At the r2SCAN+SOC level, Cd substituting for Zn in Y2Pd4ZnSi3 in P-4m2 (1 in 4) (remark: doubtful: it includes the strain energy of another functional's geometry) shows a substitution energy of 0.77 eV.
At the AM05 level, Ba2OS in P-4m2 shows a shear modulus (Hill average) of 4.25 GPa, a Young's modulus (Hill average) of 12.30 GPa, an energy of mixing from BaO and BaS in the F-43m structure of 53.62 meV/atom, a Poisson's ratio (Hill average) of 0.448, a longitudinal speed of sound in a polycrystal of 3.338 km/s and a transverse speed of sound in a polycrystal of 1.021 km/s.
At the DFT (r2SCAN) level, the Mg-Zr-Sn compound MgZr6Sn in P-6m2 shows an elastic constant C33 of 178.2 GPa, an elastic constant C44 of 43.96 GPa, a Poisson's ratio (Hill average) of 0.291, a longitudinal speed of sound in a polycrystal of 4.935 km/s, a transverse speed of sound in a polycrystal of 2.680 km/s and an elastic Debye temperature of 315.8 K.
According to rVV10, V_Nb^0 in zirconium niobium telluride (ZrNbTe4) in C2/m (cell size N_atoms = 36) has a density of states within about 0.4 eV of the Fermi level of 0.576 states/eV per atom.
According to DFT (LDA), the (110) face of thallium copper hafnium sulfide (TlCuHfS3) in Cmcm (thickness t = 10.6 Å) (remark: doubtful: it includes the strain energy of another functional's geometry) has a surface energy of 0.74 J/m².
According to DFT-PBEsol, LaRh2NiGa4 in R-3m has an elastic constant C33 of 152.7 GPa, an elastic constant C44 of 51.50 GPa, a Poisson's ratio (Hill average) of 0.326, a longitudinal speed of sound in a polycrystal of 4.622 km/s, a transverse speed of sound in a polycrystal of 2.346 km/s and an elastic Debye temperature of 307.1 K.
At the DFT (LDA) level, 4Ha-niobium(IV) selenide shows a density of states within about 0.4 eV of the Fermi level of 0.743 states/eV per atom.
According to DFT (r2SCAN), Fe_Zn in zinc-blende ZnO (on 1 of 16 sublattice sites) (remark: doubtful: the run may have ended in a false, metastable or unconverged electronic or spin state) has a mean distance from the doped site to its 4 nearest neighbours of 1.948 Å.
At the rev-vdW-DF2 level, a two-dimensional (2D) nanosheet of ordered GeS0.5Se0.5 in Pmc21 (1 monolayer) shows a cleavage energy of 0.50 J/m².
At the DFT (r2SCAN) level, the (10-10) face of Ta-Fe-Co compound Ta2Fe3Co in P63/mmc (thickness t = 12.2 Å) shows a mean distance to the nearest neighbour of 2.503 Å, a distance between the film's outermost nuclei of 11.31 Å and a shortest distance between two atoms of 2.323 Å.
According to DFT-PBEsol, the (110) face of Au-Cu compound AuCu4 in I4/m (thickness t = 16.5 Å) has a surface energy of 1.80 J/m². When Cu0.8Au0.2 (alloy) is measured, the mean surface energy is 1.16 J/m² (1123 K).
According to DFT (r2SCAN), a (100)-cut slab of Ru-Zn compound RuZn3 (~7 Å thick) has a density of states within about 0.2 eV of the Fermi level of 0.607 states/eV per atom.